First-principles data

SnMoS$_{4}$ (space group P$\bar{6}$m2), biaxially strained by -2% in the (0001) plane
functional: PBE+D3(BJ)
lattice constant a: 3.300 Å
lattice constant c: 11.96 Å
density: 5.047 g/cm³
mean distance to the nearest neighbour: 2.480 Å
shortest distance from Mo to its first shell of neighbours: 2.436 Å
longest distance from Mo to its first shell of neighbours: 2.436 Å

NbTi3C2Si2 (space group Pmm2), +0.5% biaxial strain in the (010) plane
functional: PBEsol
lattice constant a: 2.971 Å
lattice constant b: 5.633 Å
lattice constant c: 6.501 Å
density: 4.834 g/cm³
mean distance to the nearest neighbour: 2.269 Å
longest distance from Si to its first shell of neighbours: 3.008 Å

ScPb2NbO6 (space group Pmm2), +0.8% uniaxial strain along [010]
functional: r²SCAN
lattice constant a: 4.014 Å
lattice constant b: 8.153 Å
lattice constant c: 4.264 Å
density: 7.714 g/cm³
mean distance to the nearest neighbour: 2.043 Å
longest distance from Nb to its first shell of neighbours: 2.031 Å

CdSnO$_{3}$ (space group R32)
functional: PBE
lattice constant a: 5.629 Å
lattice constant c: 14.57 Å
density: 6.954 g/cm³
mean distance to the nearest neighbour: 2.129 Å
measured: CdSnO3 (perovskite type, Pnma): density 7.615 g/cm³ (X-ray cell volume)